Calculated properties

| crystal | space group | method | D(E_F) [per eV per atom] |
|---|---|---|---|
| Ir6RhFe | P4/mmm, No. 123 | DFT (r2SCAN) | 0.84 |
| YMg6Zr | P-6m2 | DFT (r2SCAN) | 0.59 |